DFT results

InSbNb₂O₈ (C2) by vdW-DF2 (remark: doubtful: it includes the strain energy of another functional's geometry) -> energy of mixing from InNbO4 and SbNbO4 in the C2/c structure 18.52 meV/atom